Simulation summary

formula	symmetry	theory	bulk modulus B_0 [GPa]
Al2InB2As5	Cm	SevenNet-0+D3(BJ) (machine-learned potential)	78
barium magnesium germanide BaMgGe	Pnma	r2SCAN	31